DFT results

Within RPBE on rescaled rev-vdW-DF2 geometries, Co/Si-terminated CoSi(100) with B in a subsurface interstitial position (1.3 B atoms/nm², most stable site 2.15 to 4.3 Å deep) (remark: the same calculation in rev-vdW-DF2 missed its lab check on pure metals; metastable, as a structure with a displaced host atom lies lower; reference state: run without spin, though it may be magnetic) is found to have an energy relative to B on the surface of 1.04 eV.